DFT results

Task: estimate the ωB97M-V/C-PCM//B3LYP-D4 with no outer waters and a literature proton hydration energy result for the aqueous-phase deprotonation reaction [Ga(HO<sub>2</sub>)(H<sub>2</sub>O)<sub>5</sub>]²⁺ → [Ga(HO<sub>2</sub>)(OH)(H<sub>2</sub>O)<sub>4</sub>]⁺ + H⁺ (ligand, in any protonation state: peroxide) (remark: the same calculation in ωB97M-V/SMD missed its lab check).
Answer: pK_a at 25 °C -6.9

Q: What does optB88-vdW//rev-vdW-DF2 give for the surface reaction BN(ads) → B(ads) + N(ads) on Ru(0001) (remark: the same calculation in rev-vdW-DF2 missed its lab check)?
A: The activation energy from the adsorbed reactant is 1.08 eV.

Q: What does r²SCAN+rVV10 give for the CH<sub>2</sub>F<sub>2</sub> adsorption complex on clean Ir(111) (molecular adsorbate, areal density 0.98 nm⁻²)?
A: The q<sub>ads</sub> (Bader, net) is -0.03 e and the ΔΦ is -0.49 eV.

Q: What does hybrid DFT (HSE06) give for Pt3O4 in Pm-3n (r2SCAN structure)?
A: The Sharvin conductance per unit area through the (001) plane is 0.361 ×10¹⁵ S/m², the Sharvin conductance per unit area through the (110) plane is 0.413 ×10¹⁵ S/m² and the Sharvin conductance per unit area through the (111) plane is 0.454 ×10¹⁵ S/m².

Q: What does r²SCAN+rVV10 give for wz-Ga<sub>0.75</sub>Sc<sub>0.25</sub>N with a cation-site La concentration of 12.5% (zero external stress, random alloy modelled by one Ga<sub>30</sub>Sc<sub>12</sub>La<sub>6</sub>N<sub>48</sub> SQS, no domain walls)?
A: The clamped-ion piezoelectric coefficient e33 is -0.90 C m⁻², the e33^int is 2.81 C m⁻² and the C33 (clamped-ion) is 329 GPa.

Q: What does r²SCAN+rVV10//rev-vdW-DF2 give for the Si/Ti-terminated (131) surface of C54-type TiSi<sub>2</sub> with an adsorbed CH<sub>3</sub>CH(CH<sub>3</sub>)O layer (lattice constants a < b < c) (periodic surface cell of 1.11 square nanometres) (remark: not checked against measurements; a forced packing, past saturation)?
A: The mean energy of formation per adspecies at a surface density of 6.3 nm⁻², relative to CH<sub>4</sub>(g), H<sub>2</sub>O(g) and H<sub>2</sub>(g) is 1.53 eV.

Task: estimate the DD-PBE0 result for oxygen interstitial in low-density a-InGaZnO<sub>4</sub> with a density of 5.24 g cm⁻³ (peroxo site (q = 0 geometry), O(1)–In 2.14/2.15 Å, O(2)–Zn 2.04 Å, O(2)–In 2.28 Å) (remark: a learned potential made the glass; not checked against measurements, and a related check on crystals missed; a single hole may be bound too weakly; one site in one model; includes a lasting rearrangement of the glass).
Answer: (-/2-) CTL below the CBM 2.25 eV and (-/2-) CTL above the VBM 1.47 eV

Task: estimate the ωB97M-V/SMD//B3LYP-D4 result for the first transition state in the aqueous oxidation of the Si-Si bond of Si(OH)2F-SiH3 (a cluster model of silicon) by peracetic acid (3 further explicit waters, etchant at 1 mol/L, multistep oxidation; at this point: Si-O forms and 2 H transfers).
Answer: Wiberg bond index of the Si–Si bond to the leaving group 0.88, q<sub>IAO</sub>(central Si) 1.54 e, intrinsic atomic orbital (IAO) charge of the departing silicon 0.28 e and bond order (Wiberg) of the nascent Si–O bond 0.37